Calculated properties

1. Cu₉Au₂Ge [P4/mmm]: DFT (r2SCAN) real part of the dielectric function at 633 nm -11, ε_2 at 633 nm 11
2. Mn₂Pt₄Zn₃ [C2/m]: DFT (r2SCAN) ρ × λ (worst axis) 34.0 ×10⁻¹⁶ Ω m²
3. ZnNiCrO(PO₄)₂ [Pnma]: r²SCAN+U shifted to the HSE06 gap refractive index n_a at 589 nm 1.92, refractive index n along [010] at λ = 589 nm 1.84, refractive index n_c at 589 nm 2.08
4. Ni₂PTe₂ [P6₃/mmc]: r²SCAN+rVV10 imaginary part of the interband dielectric function at 0.5 eV 22, imaginary part of the interband dielectric function at 0.75 eV 21, imaginary part of the interband dielectric function at 1 eV 23, imaginary part of the interband dielectric function at 1.25 eV 24, imaginary part of the interband dielectric function at 1.5 eV 23, imaginary part of the interband dielectric function at 2 eV 22
5. La₂Ga₅Al [Amm2]: DFT (r2SCAN) C11 147 GPa, C12 40.7 GPa, C13 41.2 GPa, C22 114 GPa, C23 45.9 GPa, C33 109 GPa
6. BaCa₃Al₈ [P3m1]: DFT (r2SCAN) reflectance (λ = 450 nm) 60 %, reflectance (λ = 550 nm) 57 %, reflectance (λ = 633 nm) 58 %, reflectance (λ = 650 nm) 59 %
7. Sc₅Bi₃S [P6₃/mcm]: DFT (r2SCAN) absolute value of eQV_zz/h at the sulfur nucleus 4.17 MHz, highest zero-field quadrupole resonance frequency of the S nuclei 2.09 MHz
8. KVP₂S₇ [C2]: DFT (r2SCAN) magnetic moment 0.00 μB per atom
9. C₃₀H₃₄N₈O₈ [P1̄]: hybrid DFT (HSE06) computed energy band gap 3.52 eV
10. Ti₄Ta₂In₃N₃ [C2/c]: DFT (r2SCAN) average Ti Bader charge 1.40 e, average Ta Bader charge 1.08 e, average In Bader charge -0.69 e, average N Bader charge -1.90 e
11. Ba2AgInO4 [P4/mmm]: r²SCAN shifted to the HSE06 gap computed absorption edge offset above E_g 1.13 eV, E_onset (direct absorption, α = 10/μm) 4.19 eV, absorption coefficient at 589 nm from direct transitions 0.00 per μm, photovoltaic efficiency limit of a 0.5 μm film from direct optical transitions 0.8 %
12. Ca₃GeTe₄ [Pmn2₁]: r²SCAN+rVV10 average volume per atom 31.3 Å³ per atom
13. SrLaIr [P2₁/m]: DFT (r2SCAN) imaginary part of the interband dielectric function at 3 eV 9.8, imaginary part of the interband dielectric function at 5 eV 7.3
14. ZrTiCuIn [P4mm]: DFT (r2SCAN) bare plasma frequency ω_pl 2.48 eV, √⟨v_F²⟩ 3.01 ×10⁵ m/s, λ × ρ_0 25.1 ×10⁻¹⁶ Ω m², lowest free-carrier plasma energy 1.61 eV, largest principal plasma frequency 2.81 eV, best-axis ρλ 19.3 ×10⁻¹⁶ Ω m²
15. CaVO₂ [R3̄m]: r²SCAN+U C11 274 GPa, C12 80.9 GPa, C13 92.5 GPa, C33 251 GPa, C44 116 GPa, C14 27.7 GPa
16. La₃Ni₈In [R3m]: DFT (r2SCAN) shortest Ni–Ni distance 2.50 Å, shortest La–Ni distance 2.91 Å, shortest Ni–In distance 2.91 Å